compound, system, method, remark, result
BuPO3H2 adsorbed on amorphous SiO2 with 2.1 OSiMe3 and 2.1 OH per nm², "coverage 0.69 per nm², intact", rev-vdW-DF2//r²SCAN+rVV10, "not checked against measurements; one small patch, and a learned potential made the glass; the surface is metastable, as it has a lower form", adsorption energy (negative if bound) -1.30 eV
"SiMe3(NMe2) adsorbed on Si(111), with one Cl on each top Si atom", "undissociated, 0.87 molecules/nm²", r²SCAN+rVV10, not checked against measurements, adsorption energy (negative if bound) -0.45 eV
N₂H₄ adsorbed on the Ru(0001) surface with 1.9 preadsorbed Cp ligands per nm², 1.59 nm² surface supercell, RPBE//rev-vdW-DF2, the same calculation in rev-vdW-DF2 missed its lab check on clean surfaces, adsorption energy (negative if bound) -0.11 eV
"benzene adsorbed on fluorinated monoclinic HfO2(-111), with 18.3 F per nm²", "undissociated, 0.76 molecules/nm²", r²SCAN+rVV10, "not checked against measurements; the surface is metastable, as it has a lower form", adsorption energy (negative if bound) -0.57 eV
"MoOBr/MoSi₂(10-11) (hexagonal phase, Si termination)", -, optB88-vdW//rev-vdW-DF2, the same calculation in rev-vdW-DF2 missed its lab check, "adsorption energy (negative if bound) -5.51 eV; formation energy (against Mo(s), HBr(g), H2O(g) and H2(g)) -2.41 eV"
adsorbed SiF₄ on Mo(110), -, rev-vdW-DF2, this method missed its lab check, "adsorption energy (negative if bound) -0.22 eV; formation energy (against HF(g), SiH4(g) and H2(g)) -5.37 eV"
NMe3 adsorbed on amorphous Al2O3 with 7.2 OH per nm², "undissociated, 0.90 molecules/nm²", rev-vdW-DF2//r²SCAN+rVV10, "not checked against measurements; one small patch, and a learned potential made the glass; the surface is metastable, as it has a lower form", adsorption energy (negative if bound) -1.30 eV
CF₃/anatase TiO₂(101) adsorption system with a bare substrate, "undissociated, 0.86 molecules/nm²", RPBE-D3//r²SCAN+rVV10, "not checked against measurements; a self-trapped state could be lower; the gap nearly closes, so it's sensitive to the cell and method", adsorption energy (negative if bound) -1.80 eV
adsorbed O₂ on β-Si₃N₄(0001) with surface densities of 6.0 nm⁻² OH and 6.0 nm⁻² NH, "undissociated, 0.67 molecules/nm²", rev-vdW-DF2//r²SCAN+rVV10, "not checked against measurements; the surface is metastable, as it has a lower form", adsorption energy (negative if bound) -0.11 eV
BH₃ on bare C54-phase TiSi₂(001), "undissociated, 0.64 molecules/nm²", optB88-vdW, "not checked against measurements; may include a relaxation of the slab itself; the thin slab distorts; counts from the monomer, though the vapour can be largely dimers; the surface is metastable, as it has a lower form; a bond of the surface opens", adsorption energy (negative if bound) -2.18 eV
InCl3 adsorbed on bare β-Ga2O3(010), "coverage 0.73 per nm², intact", r²SCAN+rVV10, "not checked against measurements; partly dissociated, with a bond stretched by over 18%; counts from the monomer, though the vapour can be largely dimers; the surface is metastable, as it has a lower form; a bond of the surface opens", adsorption energy (negative if bound) -3.86 eV
CO on AlCl/Rh(111) at a precoverage of 9.9 AlCl/nm², 1.01 nm² surface supercell, RPBE//rev-vdW-DF2, "the same calculation in rev-vdW-DF2 missed its lab check on clean surfaces; the layer rearranges into a higher form than its reference, and a lower one may exist; an adsorbed state may be short-lived", adsorption energy (negative if bound) 0.47 eV; change in adsorption energy from the clean surface (positive if weaker) 2.06 eV